Formula & Symmetry & Case & Theory & Remark & Result \\
\hline
monoclinic BaCu$_6$SeTe$_6$ & P2, no. 3 & substitutional Sb on the Te site (site 2 of 4), substitution level 1/12 & SevenNet-0+D3(BJ) (machine-learned potential) & - & ΔE$_{sub}$ 0.41 eV \\
tetragonal zirconium titanium oxide (ZrTiO$_4$) & I4$_1$md, no. 109 & (110) surface, t$_{film}$ = 7.1 Å & hybrid DFT (HSE06) & - & E$_{vac}$ − E$_{CBM}$ 4.22 eV \\
inverse spinel NiFe$_2$O$_4$ & Imma, no. 74 & substitutional Cr on the Ni site, substitution level 1/4 & DFT (r2SCAN) & - & ΔE$_{sub}$ -2.94 eV \\
triclinic cobalt aluminum germanide (Co$_7$Al$_{11}$Ge) & P1, no. 1 & small pair separation & vdW-DF2 & - & density of states N(E) averaged over approximately E$_F$ ± 0.4 eV 0.517 states/eV per atom \\
rhombohedral CaNi$_2$P$_2$O$_8$ & R$\bar{3}$, no. 148 & neutral Ca vacancy defect, calculated in a cell of 52 atoms & hybrid DFT (HSE06) & - & calculated largest gap near E$_F$ 3.338 eV; calculated gap between the highest occupied and lowest unoccupied levels 0.405 eV; net spin magnetic moment per cell 2 Bohr magnetons; max. atomic spin moment m$_s$ 1.782 Bohr magnetons \\
Bi$_2$S$_2$Se & - & two-dimensional (2D) nanosheet & HISS & - & E$_{vac}$ − E$_{CBM}$ 5.28 eV \\
tetragonal CaCuBN & P4/nmm, no. 129 & neutral B vacancy defect, supercell size: 32 atoms, reference: pure elements & MS1 & doubtful: it includes the strain energy of another functional's geometry & energy of formation 2.44 eV \\
rhombohedral BSe & R$\bar{3}$m, no. 166 & two-dimensional (2D) nanosheet, 2-layer slab & r²SCAN+rVV10 & - & ionization energy 5.47 eV \\